Calculated properties

Crystal; Case; Theory; Remark; r_min(Cu–O), charge state q = 0 [Å]; Cu off-site displacement, q = 0 [Å]
zircon-type ZrSiO4; Cu substituting for Zr; r²SCAN; this charge state isn't settled; 2.02; 0.39